Computed values

formula	method	migration barrier [eV]	trap's binding energy [eV]
H in Ti-doped Cu (10 ppm Ti, 260 °C)	PBE	0.355	0.177